We ran r2SCANh on YBi2O4Cl (space group P4/mmm) and found that its net magnetization is 0.00 μB per atom.
When ThPdPtGe2 (space group P4/nmm) is calculated with DFT-PBE, the net magnetization is 0.00 μB per atom.